The (0001) face of hexagonal CsK2P [P63mc, #186] was studied in r2SCAN+rVV10, where its specific surface energy equals 0.2 J/m².

ScAlN2 [Pna21] was studied in at 0 K, r2SCAN, where its maximum rij^S equals 2.51 pm/V, its clamped Pockels figure of merit n³r maximised over direction equals 29.8 pm/V and its highest ratio of constant-strain n³r to relative permittivity along the field equals 1.99 pm/V.

monoclinic MgHf2N3 [C2/m, #12] was studied in r2SCAN, for the best-conducting or the mean polarisation, where its Epl of the lowest plasmon mode (best-conducting or average polarization) equals 2.03 eV.

LiAg3 [P63/mmc] (spin-orbit: if heavy) was studied in phonons alone in r2SCAN, at 300 K, where its r2SCAN electron-phonon resistivity at 300 K, SOC-corrected where applicable equals 4.31 micro-ohm cm and its conduction-electron mean free path at 300 K calculated with r2SCAN plus any correction for spin-orbit interaction equals 24.4 nm.

Within rev-vdW-DF2, rhombohedral AlSiTe3 [R-3, #148] is found to have a ΔHf of -0.3 eV per atom.

Within HSE, Cu2MgSnSe4 [I-4] is found to have a calculated smallest direct band-gap energy Eg,dir of 0.97 eV.

cubic MgSc3N4 [Pm-3m, #221] was studied in r²SCAN, where its B0 equals 194 GPa.

The (001) face of tetragonal La9Cu4Pd5O18 [P4/mmm, #123] was studied in r²SCAN, where its work function φ equals 4.6 eV.

monoclinic Li4In7AlGe4Sb4 [P2, #3] was studied in r2SCAN+rVV10, where its crystal density equals 5.27 g/cm³, its energy above the lowest-energy combination of other phases equals 26 meV/atom and its E_coh per atom equals 3.06 eV per atom.

Within r²SCAN, Y2O3 [R-3c] (temperature: 300) is found to have a κph ∥ c (300 K, BTE, r2SCAN) of 12.60 W/m-K. Measurements on Y2O3 (cubic, Ia-3) find a thermal conductivity of 14 W/(m K) (polycrystal, 300 K).

Within HSE06, on the structure from r2SCAN+rVV10, orthorhombic TeSeO4 [Pmc21, #26] is found to have an ion-clamped dielectric constant from the HSE06 hybrid functional of 4.25.

The (101) face of tetragonal ScTiH4 [P4/mmm, #123] was studied in r2SCAN+rVV10, where its specific surface energy equals 1.3 J/m².